Computed values

At the HSEsol level, monoclinic Zn5Au (space group P2_1/m) shows a density of states within about 0.4 eV of the Fermi level of 0.216 states/eV per atom.

At the r2SCAN level, Ga substituting for Ge (site 4 of 6) in SnGe3Si (space group Cm) (1 in 18) (remark: doubtful) shows a substitution energy of 0.0 eV.